Simulation summary

When ZrTi2B4C (space group R-3m) (spin-orbit: if heavy) is calculated with r²SCAN, the ρ(300 K) for 8 nm × 8 nm wire (r2SCAN, SOC-corrected where applicable) is 34.3 μΩ·cm.